crystal, space group, functional, ΔHf [eV/atom]
triclinic Na6UMo4O18, "P-1, No. 2", r²SCAN, -2.4
tetragonal CaMnP2, "P4/nmm, No. 129", r²SCAN, -0.9
CuAuZnAl, F-43m, r²SCAN, -0.2
monoclinic AgAtCl2, "C2/m, No. 12", r2SCAN+rVV10, -0.5
orthorhombic Ce(HSeO3)(SeO3), "Pca2_1, No. 29", r2SCAN+rVV10, -1.7
cubic Rb6CeCl8, "Fm-3m, No. 225", r2SCAN+U, -2.2
Tl3Nd2SmSe6, C2/m, r2SCAN+rVV10, -1.6
trigonal K2LiIrCl6, "P-3m1, No. 164", r2SCAN+rVV10, -1.7